Computed values

| Compound | Case | Method | Remark | Binding energy (positive if bound) relative to interstitial H 6.0 Å into the amorphous InGaZnO4 (Fermi level at the CBM of amorphous InGaZnO4) [eV] |
|---|---|---|---|---|
| defect complex of N_O and H near the interface of amorphous SiO2 on amorphous InGaZnO4 | 3.0 Å into the amorphous InGaZnO4 from interface 1 | HSE06 | one site in one model; the passivant doesn't stay bonded at the defect; not checked against measurements | 0.61 |